We ran DFT (r2SCAN) on trigonal In2AlO2 [P-3m1] and found that its average interband ε2 from 800 to 2500 nm is 10.1, its volume-normalized absorption cross-section of a small spherical particle in water, averaged over λ = 700–1350 nm is 5.8 μm² per μm³ and its volume-normalized absorption cross-section of a small spherical particle in water, averaged over λ = 400–700 nm is 8.3 μm² per μm³.
We ran hybrid DFT (HSE06) on orthorhombic Cu2ZnBSe3Cl [Pmn2_1] and found that its calculated minimum vertical gap between the valence and conduction bands is 1.98 eV, its calculated density is 4.85 g/cm^3 and its signed distance to the hull of all other phases (positive above) is 63 meV per atom.
When tetragonal Sc2CuN [P4/mmm] is calculated with DFT-PBEsol, the 300 K nanowire resistivity for a square cross section 8 nm on a side is 26.0 μΩ·cm.
We ran DFT (r2SCAN) on tetragonal Mg2ZnGa(321) [I4/mcm] (remark: perhaps lowered by a distortion) and found that its surface energy per unit area is 0.7 J m⁻².
We ran DFT (r2SCAN) on orthorhombic Tl2Cd3Te4 [Ibam] and found that its calculated density is 6.63 g/cm^3, its signed distance to the hull of all other phases (positive above) is 64 meV per atom and its atomization energy per atom is 2.26 eV/atom.
When Pt3AsTe [R-3m] is calculated with r2SCAN+D4, the formation energy from the elements is -0.3 eV/atom.
When trigonal CuScS2 [P3m1] (temperature: 300) is calculated with Boltzmann equation in PET-MAD, on a structure that the potential relaxed and DFT didn't, the average lattice thermal conductivity at room temperature from the Boltzmann transport equation with a machine-learned potential is 4.41 W/m·K, the largest principal value of the lattice thermal conductivity tensor at room temperature (machine learning interatomic potential, phonon BTE) is 4.77 W/m·K, the lowest directional lattice thermal conductivity at room temperature from the Boltzmann transport equation with a machine-learning interatomic potential is 3.69 W/m·K, the ratio of maximum to minimum directional lattice thermal conductivity at room temperature from the Boltzmann transport equation with a machine learning interatomic potential is 1.29, the isotopically pure mean κL at room temperature (MLIP, BTE) is 4.43 W/m·K and the average phonon linewidth-to-frequency ratio at room temperature from the Boltzmann transport equation with a machine-learned interatomic potential is 2.96 %.
We ran DFT (r2SCAN) on tetragonal LiAl3 [I4/mmm] and found that its rigidity modulus is 42 GPa and its elastic modulus (E) is 104 GPa.
We ran HSEsol on tetragonal BaPb4O5 [P4/n] and found that its magnetic moment per atom is 0.0 μ_B/atom.
We ran hybrid DFT (HSE06) on WO3 [Pbcm] and found that its calculated density is 6.94 g/cm^3. Experiment gives WO3 (monoclinic, P21/c) a density of 7.2 g/cm³.
When monoclinic Rb2ThSe3 [C2/m] is calculated with r2SCAN+rVV10, the bulk modulus is 32 GPa.
We ran DFT (r2SCAN) on cubic ordered Hf0.5Ti0.5Nb(310) [F-43m] and found that its surface energy per unit area is 2.0 J m⁻².
When Cd3Te2S [P31m] is calculated with G₀W₀@r2SCAN (with r2SCAN's spin-orbit coupling added), the calculated G0W0+SOC direct band gap is 1.18 eV and the calculated energy difference between the lowest direct and fundamental quasiparticle gaps (G₀W₀ including spin–orbit coupling) is 0.00 eV.
We ran Boltzmann equation in r2SCAN on SrMnO3 [Pm-3m] (temperature: 300) and found that its mean phonon Γ/ω (r2SCAN, 300 K) is 2.9 % and its off-diagonal share of the lattice thermal conductivity at room temperature from r2SCAN Boltzmann transport is 5.51 %.
When Ca2Hf5O12 [P-1] is calculated with G₀W₀@r2SCAN, the calculated minimum direct gap minus fundamental gap from G0W0, excluding exciton binding is 0.21 eV.
We ran r2SCAN+rVV10 on cubic Rb2Ge2O3 [I2_13] and found that its calculated density is 4.36 g/cm^3, its signed distance to the hull of all other phases (positive above) is 54 meV per atom and its atomization energy per atom is 4.24 eV/atom.